Calculated properties

ZrRhAs (space group Pnma) by GGA-PBEsol -> shear modulus (Hill average) 94.57 GPa, Young's modulus (Hill average) 244.3 GPa, Poisson's ratio (Hill average) 0.292
Ta5Mo4Pt (space group P4/mmm) by EAM (force field) -> shear modulus (Hill average) 77.63 GPa, Young's modulus (Hill average) 207.2 GPa, elastic constant C11 287.3 GPa, elastic constant C12 168.1 GPa, elastic constant C13 170.8 GPa, elastic constant C33 284.9 GPa
MgZnSi2As4 (space group Ama2) by GGA-PBEsol -> shear modulus (Hill average) 24.65 GPa, Young's modulus (Hill average) 65.36 GPa, highest zone-centre vibration of the computed cell 442.0 cm⁻¹, Poisson's ratio (Hill average) 0.326, longitudinal speed of sound in a polycrystal 4.840 km/s, transverse speed of sound in a polycrystal 2.460 km/s
AuAsO3 (space group C2/m) by GGA-PBEsol -> shear modulus (Hill average) 40.82 GPa, Young's modulus (Hill average) 109.0 GPa, Poisson's ratio (Hill average) 0.335, longitudinal speed of sound in a polycrystal 4.467 km/s, transverse speed of sound in a polycrystal 2.224 km/s, elastic Debye temperature 317.0 K
Pb2CdSeTe2 (space group P3m1) by PET-MAD-S 1.6 (machine-learned potential) -> shear modulus (Hill average) 15.13 GPa, Young's modulus (Hill average) 40.47 GPa, elastic constant C11 61.51 GPa, elastic constant C12 36.49 GPa, elastic constant C13 31.68 GPa, elastic constant C33 53.52 GPa
InSe3 (space group P1) by rVV10 -> shear modulus (Hill average) 9.31 GPa, Young's modulus (Hill average) 24.53 GPa, Poisson's ratio (Hill average) 0.318
Zn4Al3InN4O4 (space group P1) by MACE-MPA-0 (machine-learned potential) -> shear modulus (Hill average) 66.96 GPa, Young's modulus (Hill average) 174.1 GPa, highest zone-centre vibration of the computed cell 729.1 cm⁻¹, energy of mixing from ZnAlNO and ZnInNO in the Pca21 structure 14.91 meV/atom, Poisson's ratio (Hill average) 0.300, longitudinal speed of sound in a polycrystal 6.864 km/s
Mn7P4 (space group P-6m2) by PET-OMat-S (machine-learned potential) -> shear modulus (Hill average) 89.09 GPa, Young's modulus (Hill average) 224.5 GPa, elastic constant C11 285.3 GPa, elastic constant C12 106.7 GPa, elastic constant C13 107.2 GPa, elastic constant C33 207.3 GPa
KIrF6 (space group R-3m) by SevenNet-0 (machine-learned potential) -> shear modulus (Hill average) 3.37 GPa, Young's modulus (Hill average) 9.46 GPa, elastic constant C11 19.34 GPa, elastic constant C12 16.25 GPa, elastic constant C13 10.79 GPa, elastic constant C33 36.40 GPa
Zr3TiB2 (space group Cm) by SevenNet-l3i5 (machine-learned potential) -> shear modulus (Hill average) 52.45 GPa, Young's modulus (Hill average) 137.8 GPa, highest zone-centre vibration of the computed cell 627.5 cm⁻¹, energy of mixing from Zr2B and Ti2B in the C2/m structure 33.91 meV/atom, Poisson's ratio (Hill average) 0.314, longitudinal speed of sound in a polycrystal 5.721 km/s
Sr4Zn8SnGeSi6 (space group I-42m) by PET-OMAD-S (machine-learned potential) -> shear modulus (Hill average) 33.35 GPa, Young's modulus (Hill average) 85.71 GPa, highest zone-centre vibration of the computed cell 354.2 cm⁻¹, energy of mixing from Sr2Zn4GeSi3 and Sr2Zn4SnSi3 in the P-4m2 structure 0.957 meV/atom, Poisson's ratio (Hill average) 0.285, longitudinal speed of sound in a polycrystal 4.574 km/s
Ru2Co3Ni5Ag6 (space group P1) by PET-OMat-S (machine-learned potential) -> shear modulus (Hill average) 49.34 GPa, Young's modulus (Hill average) 132.4 GPa, highest zone-centre vibration of the computed cell 264.7 cm⁻¹, energy of mixing from RuCo4Ag3 and RuNi4Ag3 in the Cm structure 0.780 meV/atom, Poisson's ratio (Hill average) 0.341, longitudinal speed of sound in a polycrystal 4.547 km/s
Si3GeS8 (space group I-42m) by r²SCAN+D3(BJ) -> shear modulus (Hill average) 21.95 GPa, Young's modulus (Hill average) 54.82 GPa, energy of mixing from GeS2 and SiS2 in the P42/nmc structure -0.461 meV/atom
SnGeC4Si2 (space group I-4) by GFN1-xTB (tight binding) -> shear modulus (Hill average) 111.7 GPa, Young's modulus (Hill average) 278.3 GPa, elastic constant C11 283.4 GPa, elastic constant C12 132.5 GPa, elastic constant C13 131.1 GPa, elastic constant C33 287.9 GPa
PdNiCu4 (space group P4/mmm) by EAM (force field) (remark: doubtful: it relaxed to a cell whose proportions differ from the given one's by over 8%) -> shear modulus (Hill average) 43.82 GPa, Young's modulus (Hill average) 118.3 GPa, elastic constant C11 207.5 GPa, elastic constant C12 67.06 GPa, elastic constant C13 116.7 GPa, elastic constant C33 171.5 GPa
MoPd2Ge3 (space group Pmc2_1) by PET-OMat-S (machine-learned potential) -> shear modulus (Hill average) 62.91 GPa, Young's modulus (Hill average) 164.5 GPa, Poisson's ratio (Hill average) 0.308, longitudinal speed of sound in a polycrystal 5.013 km/s, transverse speed of sound in a polycrystal 2.642 km/s, elastic Debye temperature 347.8 K
SrSiO3 (space group R-3m) by SevenNet-l3i5+D3(BJ) (machine-learned potential) -> shear modulus (Hill average) 91.83 GPa, Young's modulus (Hill average) 222.6 GPa, elastic constant C11 263.5 GPa, elastic constant C12 75.43 GPa, elastic constant C13 24.58 GPa, elastic constant C33 388.6 GPa
Cs2K3CuBi2 (space group R3m) by PET-OMat-S (machine-learned potential) -> shear modulus (Hill average) 5.25 GPa, Young's modulus (Hill average) 13.74 GPa, highest zone-centre vibration of the computed cell 184.3 cm⁻¹, energy of mixing from Cs5CuBi2 and K5CuBi2 in the R-3m structure -7.442 meV/atom, Poisson's ratio (Hill average) 0.310, longitudinal speed of sound in a polycrystal 2.119 km/s
Y8Au4MgInGa2 (space group P2/m) by PET-MAD-S 1.6 (machine-learned potential) -> shear modulus (Hill average) 21.88 GPa, Young's modulus (Hill average) 59.46 GPa, highest zone-centre vibration of the computed cell 245.9 cm⁻¹, Poisson's ratio (Hill average) 0.359, longitudinal speed of sound in a polycrystal 3.582 km/s, transverse speed of sound in a polycrystal 1.681 km/s
PdAu4 (space group I4/m) by EAM (force field) -> shear modulus (Hill average) 31.71 GPa, Young's modulus (Hill average) 89.61 GPa, elastic constant C11 205.5 GPa, elastic constant C12 148.4 GPa, elastic constant C13 160.4 GPa, elastic constant C33 195.5 GPa
LiAgCuTaTe4 (space group P222) by r²SCAN -> shear modulus (Hill average) 9.10 GPa, Young's modulus (Hill average) 23.11 GPa, highest zone-centre vibration of the computed cell 354.1 cm⁻¹, energy of mixing from Ag2CuTaTe4 and Li2CuTaTe4 in the P-42m structure -1.763 meV/atom, Poisson's ratio (Hill average) 0.270, longitudinal speed of sound in a polycrystal 2.250 km/s
In3Al2PSb4 (space group R3m) by PET-MAD-S 1.6 (machine-learned potential) -> shear modulus (Hill average) 23.38 GPa, Young's modulus (Hill average) 60.45 GPa, elastic constant C11 83.60 GPa, elastic constant C12 31.93 GPa, elastic constant C13 27.99 GPa, elastic constant C33 95.06 GPa
Ca2Pt2Ge (space group Fdd2) by MACE-MPA-0 (machine-learned potential) -> shear modulus (Hill average) 32.07 GPa, Young's modulus (Hill average) 82.70 GPa, Poisson's ratio (Hill average) 0.289, longitudinal speed of sound in a polycrystal 3.618 km/s, transverse speed of sound in a polycrystal 1.970 km/s, elastic Debye temperature 234.1 K
Ca2Cu2AsSb (space group P-6m2) by MACE-MPA-0 (machine-learned potential) -> shear modulus (Hill average) 34.45 GPa, Young's modulus (Hill average) 85.89 GPa, elastic constant C11 128.9 GPa, elastic constant C12 46.55 GPa, elastic constant C13 34.60 GPa, elastic constant C33 60.27 GPa
CoPtF6 (space group P-31c) by PBEsol+U -> shear modulus (Hill average) 27.89 GPa, Young's modulus (Hill average) 71.75 GPa, elastic constant C11 78.72 GPa, elastic constant C12 34.74 GPa
HfZr3Co4Ni4In4 (space group P-43m) by SevenNet-l3i5 (machine-learned potential) -> shear modulus (Hill average) 33.61 GPa, Young's modulus (Hill average) 93.41 GPa, highest zone-centre vibration of the computed cell 174.6 cm⁻¹, energy of mixing from HfCoNiIn and ZrCoNiIn in the F-43m structure -0.468 meV/atom, Poisson's ratio (Hill average) 0.390, longitudinal speed of sound in a polycrystal 4.518 km/s
LiMgCl2Br (space group P2_1/m) by PET-OMat-S (machine-learned potential) -> shear modulus (Hill average) 10.73 GPa, Young's modulus (Hill average) 26.44 GPa, Poisson's ratio (Hill average) 0.232, longitudinal speed of sound in a polycrystal 3.443 km/s, transverse speed of sound in a polycrystal 2.033 km/s, elastic Debye temperature 234.8 K
KRbSn2SO2 (space group C2/m) by MACE-MPA-0 (machine-learned potential) -> shear modulus (Hill average) 10.95 GPa, Young's modulus (Hill average) 28.09 GPa, highest zone-centre vibration of the computed cell 542.8 cm⁻¹, Poisson's ratio (Hill average) 0.282, longitudinal speed of sound in a polycrystal 3.124 km/s, transverse speed of sound in a polycrystal 1.721 km/s
FrSnTe3 (space group P-1) by PET-MAD-S 1.6 (machine-learned potential) -> shear modulus (Hill average) 5.48 GPa, Young's modulus (Hill average) 14.28 GPa, Poisson's ratio (Hill average) 0.303, longitudinal speed of sound in a polycrystal 1.908 km/s, transverse speed of sound in a polycrystal 1.014 km/s, elastic Debye temperature 94.73 K
Ga7P2As3Sb2 (space group R3m) by SevenNet-0 (machine-learned potential) -> shear modulus (Hill average) 22.12 GPa, Young's modulus (Hill average) 58.30 GPa, elastic constant C11 84.42 GPa, elastic constant C12 37.37 GPa, elastic constant C13 34.38 GPa, elastic constant C33 99.37 GPa
Co3In2O8 (space group C2/m) by PET-OMat-S (machine-learned potential) -> shear modulus (Hill average) 64.90 GPa, Young's modulus (Hill average) 172.1 GPa, Poisson's ratio (Hill average) 0.326, longitudinal speed of sound in a polycrystal 6.287 km/s, transverse speed of sound in a polycrystal 3.196 km/s, elastic Debye temperature 483.3 K
Pt5PdCu4 (space group P4/mmm) by MACE-MPA-0 (machine-learned potential) -> shear modulus (Hill average) 64.13 GPa, Young's modulus (Hill average) 171.8 GPa, elastic constant C11 300.6 GPa, elastic constant C12 87.35 GPa, elastic constant C13 155.1 GPa, elastic constant C33 208.3 GPa